{"compound": "GaBr (gallium monobromide)", "space_group": "C2/m, no. 12", "method": "r²SCAN+rVV10", "mean Bader charge (Ga) [e]": 0.55, "mean Bader charge (Br) [e]": -0.55}